DFT results

DFT (r2SCAN) predicts that Si-site Ti at the coincidence heterointerface of CoSi2(111) (Si termination) with TaN(0001) (WC prototype, Ta termination) (solute coverage 1 atom per 0.86 nm², 7:12 coincidence cell, 10.9° rotation, TaN strained -2.2% and -2.2%) (remark: not checked against measurements; an idealized interface, with no sites tried inside the TaN) has a ΔE_seg for the lowest-energy segregation site, bulk CoSi2 substitutional reference (negative = attractive) of -0.58 eV.
ωB97X-D3(BJ) gives gaseous OPh⁺ (singlet, cation of: phenoxyl radical) a zero-point vibrational energy of 2.535 eV.
r²SCAN ΔSCF predicts that an O atom (neighbours Ga at 1.88 Å (which has 4 O), Zn at 2.01 Å (4 O), Zn at 2.02 Å (4 O), Zn at 2.14 Å (4 O)) in low-density amorphous InGaZnO4 (5.24 g/cm³) (pristine structure from quench run 8) (remark: not checked against measurements; a learned potential made the glass) has a ΔE_B(O 1s) with respect to the pristine-film O average of 0.29 eV.
hybrid DFT (HSE06) predicts that Al substituting for Zn, with H added, near the a-HfO2/a-InGaZn4O7 interface (0.1 Å from interface 1 on the amorphous InGaZn4O7 side) (remark: one site in one model; not checked against measurements) has an energy required to remove the H atom to a free atom, with the Fermi level at the VBM of amorphous InGaZn4O7 of 5.31 eV, a binding energy with respect to atomic H (positive = exothermic binding) at E_F = E_V + E_g/2 of amorphous InGaZn4O7 of 4.08 eV and a detachment energy of hydrogen as a free atom when the Fermi level lies at the conduction band edge of amorphous InGaZn4O7 of 2.84 eV.
r²SCAN with semicore states predicts that an In atom (bonded to 6 O at 2.11 to 2.39 Å) in amorphous In-Ga-Zn-O (In:Ga:Zn = 3:1:1) (pristine structure from quench run 4) (remark: such values missed their lab check, which had only other elements; a learned potential made the glass) has a ¹¹⁵In nuclear quadrupole coupling constant (C_Q) of 258 MHz.
optB88-vdW//rev-vdW-DF2 predicts that the reaction Ni(Me-amd)2(g) + 2/3 Si3H8(g) → NiSi2(s) + 2 HMe-amd(g) + 5/3 H2(g) (HMe-amd: N,N'-dimethylacetamidine, Me-amd: N,N'-dimethylacetamidinate) (remark: this method missed its lab check, putting depositions too far uphill) has an electronic reaction energy ΔE_r of -2.48 eV, a reaction free energy ΔG(T = 200 °C, p_i = 1 bar for each gas) of -3.37 eV, a reaction free energy ΔG(T = 300 °C, p_i = 1 bar for each gas) of -3.57 eV and a reaction free energy ΔG(T = 400 °C, p_i = 1 bar for each gas) of -3.78 eV.
transition-state theory on r²SCAN+rVV10 predicts that Mo(CO)6 adsorbed on bare TiSi2(001) in the C54 phase (supercell area of 1.57 nm²) (remark: not checked against measurements; includes a rearrangement of the surface; the adsorbed molecule has a nearly broken bond; the slab has a lower form) has an Arrhenius E_a for molecular desorption at 250 °C of 3.12 eV, a lg(A/s⁻¹) for desorption of the undissociated molecule, T = 250 °C of 20.3, a lg(k_des/s⁻¹), molecular desorption, T = 150 °C of -16.9, a lg(k_des/s⁻¹), molecular desorption, T = 250 °C of -9.8, a lg(k_des/s⁻¹), molecular desorption, T = 350 °C of -5.0 and a lg(k_des/s⁻¹), molecular desorption, T = 450 °C of -1.6.
ωB97M-V//ωB97X-D3(BJ) predicts that TiOI2 → TiI2 + O (gas phase) (remark: not checked against measurements; unsure, as CCSD(T) disagrees) has a bond dissociation energy D_0 of 6.15 eV.
r²SCAN on HSE06 geometries predicts that oxygen-site arsenic in beta-gallium oxide (charge 0, spin 1/2, on the O site with 3 Ga at a mean 1.91 Å, about Cs symmetry, nucleus: Ga with 6 O at 1.94 to 2.09 Å, 4.46 Å from the atom with the most spin, mean of 2 alike) (remark: this charge is never the stable one) has a ⁶⁹Ga quadrupole coupling constant of 10.9 MHz and an atomic spin population (Voronoi partitioning) of 0.004 electrons.
HSE06-D3//r²SCAN+rVV10 predicts that MeCHO adsorbed on 4H-SiC(0001), with one OH on each top Si atom (undissociated, 1.02 molecules/nm²) (remark: not checked against measurements; an idealized termination) has an E_ad (negative values indicate attraction to the surface) of -0.35 eV.
transition-state theory on optB88-vdW//r²SCAN+rVV10 predicts that tetraisopropoxohafnium adsorbed on clean Ru(0001) surface (supercell area of 1.57 nm²) (remark: not checked against measurements) has an Arrhenius E_a for molecular desorption at 250 °C of 2.93 eV, a lg(k_des/s⁻¹), molecular desorption, T = 150 °C of -12.7, a lg(k_des/s⁻¹), molecular desorption, T = 250 °C of -6.0, a lg(k_des/s⁻¹), molecular desorption, T = 350 °C of -1.5 and a lg(k_des/s⁻¹), molecular desorption, T = 450 °C of 1.8.
ωB97M-V//ωB97X-D3(BJ) gives gaseous Co(acac) (name: (acetylacetonato)cobalt) (remark: not checked against measurements) an ionization energy without geometry relaxation of 6.76 eV, an adiabatic ionization potential of 6.58 eV, a vertical electron affinity of 0.12 eV and an EA_ad of 0.34 eV.
RPBE//rev-vdW-DF2 predicts that breakdown of CC(O)CHC(CF2)O already adsorbed on copper (111) into CHC(CF2)O* and CCO* (remark: a lower path, on which other bonds change too, may exist) has an E_a from the adsorbed reactant of 0.84 eV.
RPBE gives silicon-site germanium in MnP-type nickel monosilicide (remark: not checked against measurements) a lowest eigenvalue of the elastic dipole tensor (positive for lattice expansion) of 3.0 eV, a P_2, elastic dipole tensor eigenvalue with P_1 ≤ P_2 ≤ P_3 (positive for expansion) of 3.1 eV and a P_1 (elastic dipole principal values ordered P_1 ≥ P_2 ≥ P_3, positive for dilatation of the crystal) of 3.3 eV.
r²SCAN+rVV10 predicts that SiH3(NEt2) adsorbed on bare Co(0001) (coverage 1.19 per nm², intact) (remark: partly dissociated, with a bond stretched by over 18%; at best metastable, as a reacted form is lower in r2SCAN+rVV10) has a net Bader charge of the adsorbate of -0.14 e, a Δφ upon adsorption of -1.35 eV and a magnitude of the net Hirshfeld spin moment on the adsorbate of 0.08 μ_B.
r²SCAN + T-matrix and Boltzmann transport predicts that indium-site aluminum in indium nitride (direction-averaged value for charge-neutral defects) (remark: this method missed its lab check) has a defect concentration for a 10% reduction in lattice thermal conductivity at 300 K of 7.4e+18 per cm³ and a defect concentration for a 50% reduction in lattice thermal conductivity at 300 K of 1.3e+20 per cm³.